Calculated properties

Calculations on a substitutional ruthenium impurity (Ru_C) in cubic C (carbon) (space group No. 227) (charge -1, spin 1/2, about C3v symmetry, nucleus: C with 4 C at 1.54 to 1.56 Å, 3.1 Å from the atom with the most spin, mean of 3 alike) with HSE06 yield a principal ¹³C hyperfine value (smallest in size) of 8.44 MHz, a principal ¹³C hyperfine value (middle in size) of 8.56 MHz, a principal ¹³C hyperfine value (largest in size) of 10.2 MHz and a core-polarization part of the isotropic ¹³C hyperfine coupling of 0.02 MHz. With ωB97X-D3(BJ), we obtain for gaseous TeMe(NHtBu) (name: (tert-butylamido)(methyl)tellurium) a zero-point energy of 4.787 eV. With r2SCAN+rVV10, we obtain for the band of the antisymmetric deformation of CH3 bonded to Al (10 modes per cell) at the reacting site after the step O-SiMe3* + Al2Me6 → O-Al2Me5* + SiMe4 (earlier: SiMe3(NMe2) binds at O-H and loses NMe2 as HNMe2) on hydroxylated α-Al₂O₃(0001) (15.3 bridging OH/nm²) (1.4 nm² per periodic cell) (remark: such values missed their lab check in r2SCAN+rVV10; the product may have lower forms) a harmonic wavenumber (intensity-weighted mean) of 1456 cm-1 and a harmonic wavenumber with D in place of H of 1052 cm-1. With PBEsol ΔSCF on r2SCAN+rVV10 geometries, we obtain for a surface Ti atom (bonded to 5 N, and to Cl of the adsorbate; 0.1 Å above the adsorbate-free surface's top heavy atom) beside the adsorbed product of the step TaCl5 → TaCl4* + Cl* on clean (100) surface of TiN (adsorbate coverage of 0.86 per nm²) (remark: its lab check passed, but had no case like this; the product may have lower forms) a core-level Ti 2p3/2 binding-energy shift (relative to the substrate's own line) of 0.45 eV.